Calculated properties

Q: What does DFT (r2SCAN) give for PbScS₃ [R3̄, no. 148]?
A: The bulk modulus B0 is 42 GPa.

Q: What does DFT (r2SCAN) give for MnFeSi₂ [Fm3̄m, no. 225]?
A: The bulk modulus B0 is 262 GPa.

Task: estimate the r²SCAN+U result for Ca₈Cr₃RhV₄O₂₄ [P1̄, no. 2].
Answer: bulk modulus B0 193 GPa

Q: What does DFT (r2SCAN) give for Fe₃Rh₂Ir₃ [P4/mmm, no. 123]?
A: The bulk modulus B0 is 257 GPa.